Calculated properties

compound & space group & system & functional & remark & result \\
\hline
aqueous reaction HF + H9FN6Si4 (SMILES F[Si]12N[SiH]3N[SiH](N[SiH](N3)N1)N2) → H10F2N6Si4 (SMILES N[SiH]1N[SiH]2N[SiH](N1)N[Si](F)(F)N2) & - & non-ionized species at 1 mol·L⁻¹ in pure water, solvent not modeled explicitly & ωB97M-V/SMD//B3LYP-D4 & checked against only a few measurements; the continuum hydrates HF too weakly & Gibbs energy of reaction at 25 °C -132.8 kJ/mol; electronic energy of reaction -160.9 kJ/mol \\
one Al solute atom at a top-plane substitutional site of the Mo(321) stepped surface & - & - & r2SCAN+rVV10 on rescaled rev-vdW-DF2 geometries & the same calculation in rev-vdW-DF2 missed its lab check on pure metals & substitution energy (Al taken from solid Al, Mo returned to solid Mo) -1.58 eV; segregation energy (from the like site 4.0 Å deep, negative if this site is favored) -1.02 eV \\
wurtzite AlN with In on 12.5% of the cation sites and La on 12.5% of the cation sites & - & stress-free, one quasi-random Al36In6La6N48 cell & r2SCAN+rVV10 & - & volume per cation site 24.01 Å³; c/a ratio 1.598; mean internal parameter u 0.3829 \\
the gas-phase ion-pair formation e⁻ + Ta(NtBu)(NEt2) → Ta(NtBu)⁻ + NEt2⁺ (rearranged) + e⁻ & - & - & B2GP-PLYP-D3(BJ)//ωB97X-D3(BJ) & not checked against measurements; spin-contaminated & thermochemical threshold energy at 0 K 8.73 eV \\
Ge-H oxidation step for SiGe in aqueous PAA (peracetic acid) modeled with the Ge(SiH3)2F-H cluster & - & extra explicit H2O: 3, etchant: 1 mol/L, reaction type: multistep oxidation & ωB97M-V/SMD//B3LYP-D4 & this method missed its lab check; probably too high, as this functional overestimates saddles with a long O-O bond & Gibbs energy of the second transition state relative to the separated reactants (Ge-O forms, H-O forms, Ge-H breaks and O-O breaks, 25 °C) 125.6 kJ/mol \\
InGaZnO4 in the amorphous state & - & O atom (of a hydroxyl; neighbours Ga at 1.91 Å (which has 5 O), In at 2.27 Å (6 O), In at 2.57 Å (6 O); H at 0.982 Å; 0.98 Å from the defect) at interstitial H (charge +1; as a hydroxyl; nearest metals Ga at 2.4 Å, In at 2.5 Å, In at 2.7 Å, In at 2.9 Å and In at 3.0 Å) & DFT-r2SCAN & not checked against measurements; a learned potential made the glass; without the cell's charged background, about 0.2 eV higher per unit of positive charge; with the core hole its sign may differ & initial-state O 1s binding-energy shift (relative to its element's mean in the defect-free film) 0.97 eV; initial-state O 1s binding-energy shift (relative to the same atom without the defect) 1.38 eV \\
chlorine incorporated in place of oxygen in an amorphous Ga-Zn-O network (Ga-to-Zn ratio of 1 to 5) & - & parent site O, CN = 4: Ga (1.82 Å), Zn (1.94, 2.07, 2.11 Å) & HSE06 (relaxed in HSE06) & a learned potential made the glass; not checked against measurements; one site in one model; the ion has left its site, so it's more like an interstitial near a neutral vacancy & transition level below conduction band (+1/-1) 0.06 eV \\
adsorbed Ta cluster of size n = 2 on an isolated MoS2 monolayer with a 1/16 fraction of S vacancies in its top S plane & - & lowest total energy among the structures sampled, no cluster-surface reaction & r2SCAN+rVV10 & this method missed its lab check; each separated part has a vacancy of its own; rests on an intact structure that is metastable against reacting with the surface; the flat form isn't level & binding energy per atom against isolated adatoms (positive if bound) -0.51 eV; energy to detach one atom as an isolated adatom -1.02 eV \\
LaF3(0001) slab & - & reaction LaH* + F* + H2(g) → LaH2* + HF(g) at a top La atom (originally bonded to 9 F), periodic surface cell, 1.33 nm² in area & HSE06-D3(BJ)//r2SCAN+rVV10 & not checked against measurements & reaction energy of the ligand's uptake 2.23 eV \\
amorphous SiO2 with 4.1 OH per 100 Å² of surface & - & reaction O-H* + Ru(EtCp)2 → O-Ru(EtCp)* + EtCpH (Ru(EtCp)2 = bis(ethylcyclopentadienyl)ruthenium) at a full inhibitor layer of CF3COOH (bound by CF3COOH + OH* → C2O2F3* + H2O; 3.4 per nm²), less one molecule per cell,, 1.45 nm² of surface per supercell & optB88-vdW//r2SCAN+rVV10 & not checked against measurements; one patch of a glass that a learned potential made; the slab has a lower form & reaction energy (from the separated reactants to the adsorbed products) 0.63 eV \\
amorphous indium gallium zinc oxide (In:Ga:Zn = 10:1:1 in atomic ratio) with interstitial oxygen & - & peroxide-type site, coordination in charge state 0: O_a (Zn 2.00 Å, In 2.14 Å), O_b (In 2.17 Å, In 2.41 Å) & DFT-r2SCAN & a learned potential made the glass; not checked against measurements, and a related check on crystals missed; the RPA puts such levels lower in energy; one site in one model & transition level below conduction band (0/-2) 0.48 eV \\
a-Al2O3 functionalized with OH at 7.2 groups/nm² & - & surface Al atom (bonded to 5 O, and to N of the adsorbate; 2.0 Å below the adsorbate-free surface's top heavy atom) beside intact adsorbed N2H4, surface concentration Γ = 0.90 nm⁻² & r2SCAN ΔSCF on r2SCAN+rVV10 geometries & one small patch, and a learned potential made the glass; the surface is metastable, as it has a lower form & core-level Al 2p3/2 binding-energy shift (relative to the substrate's own line) 0.65 eV; initial-state part of the Al 2p3/2 shift (relative to the substrate's own line) 0.52 eV; final-state (screening) part of the Al 2p3/2 shift (relative to the substrate's own line) 0.13 eV \\
amorphous multicomponent oxide with In, Ga and Zn cations in a mole ratio of 1:1:4 & - & Ga atom (bonded to 4 O; 3.56 Å from the defect) at an O vacancy (charge +2; the missing O was bonded to 1 In, 1 Ga and 1 Zn; nearest metals Ga at 1.9 Å, In at 2.1 Å, Zn at 2.3 Å, Zn at 3.2 Å and Zn at 3.3 Å) & HSE06 on r2SCAN geometries & such values missed their lab check; a learned potential made the glass; includes a lasting rearrangement of the glass; the sign means little, as η is near 1 & quadrupole coupling C_Q of ⁷¹Ga 17.4 MHz \\
TiN(111)/o-Hf0.5Zr0.5O2/TiN(111) capacitor with 5.6 excess O atoms/nm² & - & model's 9 O atoms bonded to three Ti and one Zr in the orthorhombic Hf0.5Zr0.5O2 in a stack & PBEsol on r2SCAN geometries & atoms' shifts narrowly missed their lab check; one small model of the interface; the oxide has a head-to-head domain wall; the shift's zero is unsure by a few tenths of an eV & mean initial-state O 1s binding-energy shift (relative to the mean line 3 to 5.5 Å from the metal in the orthorhombic Hf0.5Zr0.5O2) 0.00 eV; lowest initial-state O 1s binding-energy shift (relative to the mean line 3 to 5.5 Å from the metal in the orthorhombic Hf0.5Zr0.5O2) -0.11 eV; highest initial-state O 1s binding-energy shift (relative to the mean line 3 to 5.5 Å from the metal in the orthorhombic Hf0.5Zr0.5O2) 0.13 eV \\
monoclinic (P21/c) ZrO2 with Ga on 6.25% of the cation sites and F on 3.12% of the anion sites & - & stress-free, one quasi-random Zr30Ga2O62F2 cell & DFT-PBEsol & - & mean static permittivity (at fixed strain) 20.0; lowest principal static permittivity (at fixed strain) 16.7; middle principal static permittivity (at fixed strain) 21.3; highest principal static permittivity (at fixed strain) 22.2 \\
Ir(OH)2⁻ formation by electron attachment to gas-phase IrO(OH)2 with loss of a neutral oxygen atom & - & - & r2SCAN-D4//ωB97X-D3(BJ) & not checked against measurements & thermochemical threshold energy at 0 K 3.46 eV \\
the gas-phase dissociation BH(NEt2)⁺ → B(NEt2)⁺ + H & - & - & ωB97M-V//ωB97X-D3(BJ) & not checked against measurements & dissociation energy at 0 K 4.95 eV \\
polar orthorhombic Hf0.5Zr0.5O2 (Pca2₁) with N on 6.25% of anion sites, charge-compensated by vacancies on 3.12% of O sites & - & fully relaxed Hf16Zr16O58N4 supercell, one special quasi-random structure & DFT-r2SCAN & not checked against measurements & lattice constant a 5.229 Å; lattice constant b 5.074 Å; lattice constant c 5.094 Å \\
polar Pca2₁ phase of Hf0.5Zr0.5O2 with 6.25 cat.% Y and compensating vacancies on 1.56% of O sites & - & on a (111) polar-phase template at +3% epitaxial strain, in its own energetically favored orientation, one Hf15Zr15Y2O63 quasirandom configuration & r2SCAN+rVV10 & - & effective coordination number of O 3.3; mean bond length of O 2.151 Å \\
bare (110) face of tungsten & - & reaction [C4H10N]* + MoCl5 → Cl* + [C4H10N]MoCl4* at a full inhibitor layer of butylamine (bound by BuNH2 → C4H10N* + ½ H2; 6.1 per nm²), less one molecule per cell,, lateral cell area 1.48 nm², under 10 Pa of gas & transition-state theory on rev-vdW-DF2//r2SCAN+rVV10 & not checked against measurements; from a constrained structure, not a true saddle; the adsorbed precursor is ionized, so this holds only at about one per cell; the rate leaves out the wait in a deeper state, so may be far too fast; the top may be a constrained point on the way into the layer; with estimated vibrations & Arrhenius activation energy of the reaction from the adsorbed state (400 °C) 0.96 eV; log10 of the rate constant of the reaction from the adsorbed state in s⁻¹ (400 °C) 5.0 \\
GaN & P63mc, hexagonal & wurtzite, (0001)[1-100] shear at a fixed hydrostatic pressure of 4 GPa, other stress components relaxed, stress and strain relative to the hydrostatic state & DFT-PBEsol & - & true shear stress (at 1.4% shear strain) 1.27 GPa; true shear stress (at 3.5% shear strain) 3.17 GPa; true shear stress (at 7% shear strain) 6.24 GPa; true shear stress (at 10.5% shear strain) 9.12 GPa; true shear stress (at 14% shear strain) 11.7 GPa; true shear stress (at 17.5% shear strain) 14.0 GPa \\
otherwise H-covered Si(001)-2×1 & - & reaction SiH2Cl* → SiH* + HCl(g) (elimination from an adsorbed fragment; the group's Cl leaves with one of its own H atoms) at the two atoms of one dimer (Si-SiH2Cl and Si-H), 2.36 nm² cell & r2SCAN+rVV10 & - & zero-point correction to the activation barrier (from the start of the path) -0.14 eV; zero-point correction to the reaction energy (to the separated products) -0.11 eV \\
gas-phase reaction AlH2(CH3) → AlH(CH3) + H & - & - & a collision-limit estimate on PBE0-D3(BJ) with Lindemann falloff & not checked against measurements & log10 of an upper bound on the rate constant in s⁻¹ (300 °C, in 100 Pa of N2) -14.2 \\
amorphous multicomponent oxide with In, Ga and Zn cations in a mole ratio of 1:4:1 & - & O atom (bonded to 1 In and 2 Ga; 3.65 Å from the defect) at interstitial H (charge +1; as a hydroxyl; nearest metals Ga at 2.5 Å, In at 2.7 Å, Ga at 2.8 Å, In at 3.1 Å and Ga at 3.2 Å) & DFT-r2SCAN & not checked against measurements; a learned potential made the glass; without the cell's charged background, about 0.2 eV higher per unit of positive charge; with the core hole its sign may differ & initial-state O 1s binding-energy shift (relative to its element's mean in the defect-free film) -0.37 eV; initial-state O 1s binding-energy shift (relative to the same atom without the defect) -0.04 eV \\
amorphous Ta2O5 with 4.7 OH per 100 Å² of surface & - & reaction C2H3O2* + H2 → AcOH + H* at a full inhibitor layer of acetic acid (bound by AcOH + OH* → C2H3O2* + H2O; 3.9 per nm²), lateral cell area 1.27 nm², under 10 Pa of gas & transition-state theory on ωB97M-V//r2SCAN+rVV10 & r2SCAN+rVV10 missed its lab check on layers' densities and losses; one patch of a glass that a learned potential made; the loss may only thin the layer; the reference surface relaxed to a lower form; the slab has a lower form & log10 of the net rate per site in s⁻¹, ignoring competing reactions (150 °C) -15.7; log10 of the net rate per site in s⁻¹, ignoring competing reactions (250 °C) -11.4; log10 of the net rate per site in s⁻¹, ignoring competing reactions (350 °C) -8.5; log10 of the net rate per site in s⁻¹, ignoring competing reactions (450 °C) -6.4 \\
gaseous WCl(OH) & - & name: chloro(hydroxo)tungsten & binary-encounter-Bethe (BEB) theory on Hartree-Fock orbitals with an ωB97M-V threshold & not checked against measurements; Hartree-Fock's electronic state may differ from DFT's; a ground state's spin is unsure & peak total electron-impact ionization cross section 9.88 Å²; electron energy at the peak of the ionization cross section 72 eV \\
ZrO2:La (6.25 cat%) in the monoclinic P21/c phase with compensating V_O on 1.56% of sites & - & on a (001) polar-phase template at 0% epitaxial strain, in its own energetically favored orientation, one Zr30La2O63 quasirandom configuration & r2SCAN+rVV10 & not checked against measurements & shortest edge of the pseudocubic cell 5.087 Å; middle edge of the pseudocubic cell 5.291 Å; longest edge of the pseudocubic cell 5.300 Å \\
zircon (ZrSiO4) & - & Sb substitutional on Zr & r2SCAN with HSE06 band edges & the host's gap may be too narrow; this method missed its lab check & transition level above valence band (+1/-1) 3.19 eV; transition level below conduction band (+1/-1) 3.25 eV \\
gaseous Bi(NH2)2⁻ & - & anion of: diamidobismuth & ωB97M-V//ωB97X-D3(BJ) & - & ground-state spin multiplicity 1 \\
CH2NH adsorbed on Al3Sc(111) exposing both Al and Sc atoms & - & - & detailed balance with unit sticking on RPBE//rev-vdW-DF2 & the same calculation in rev-vdW-DF2 missed its lab check on binding energies & log10 of the desorption rate constant in s⁻¹ (200 °C) 4.2; log10 of the desorption rate constant in s⁻¹ (300 °C) 6.5; log10 of the desorption rate constant in s⁻¹ (400 °C) 8.1 \\
ligand redistribution NbF5(g) + AlH(CH3)2(g) → NbHF4(g) + Al(CH3)2F(g) & - & - & PBE0-D3(BJ)//ωB97X-D3(BJ) & not checked against measurements & reaction enthalpy at 298 K -33.1 kJ/mol \\
transition state in the aqueous cleavage of the Si-O bond of Si(CH3)3-OSi(OH)3 (a cluster model of a silylated oxide or low-k film) by NH3 & - & 3 further explicit waters, etchant at 1 mol/L, direct path with no adduct; at this point: Si-N forms and Si-O breaks & B3LYP-D4/C-PCM & - & Si-O distance (bond to the leaving group) 2.819 Å; magnitude of the imaginary frequency 60 cm-1; Si-N distance (forming bond) 1.919 Å; angle between the forming bond and the bond to the leaving group 178 degrees \\